First-principles data

* a free-standing (111) film of 10 cation layers cut from polar orthorhombic (Pca21) HfO2, polar axis c, bare: r2SCAN+rVV10 (remark: this method missed its lab check) expansion (+) or contraction (−) of the 7–8 cation layer spacing relative to bulk (numbering starts at the face the polarization points toward) 0.7 %, expansion (+) or contraction (−) of the 8–9 cation layer spacing relative to bulk (numbering starts at the face the polarization points toward) 0.6 %, expansion (+) or contraction (−) of the 9–10 cation layer spacing relative to bulk (numbering starts at the face the polarization points toward) 0.2 %